DFT results

Calculations on MoO₂Cl₂(ads) on Al-precovered Mo(321) with an Al areal density of 5.4 × 10^14 cm⁻² (1.11 nm² cell) with rev-vdW-DF2 (remark: it may split as it lands) yield a longest Mo–O bond in the adsorbed species of 2.09 Å.